Simulation summary

PET-OMat-S (machine-learned potential) run on KScFe2O4 in P4/mmm finished: elastic modulus C44 = 5.45 GPa
SevenNet-l3i5 (machine-learned potential) run on Ti3Ta3Al2C4 in P3m1 finished: elastic modulus C44 = 79.47 GPa, polycrystalline Poisson's ratio ν (Hill average) = 0.296, polycrystalline P-wave velocity = 6.009 km s⁻¹, S-wave velocity of the polycrystalline material = 3.235 km s⁻¹, Debye temperature from elastic constants = 455.6 K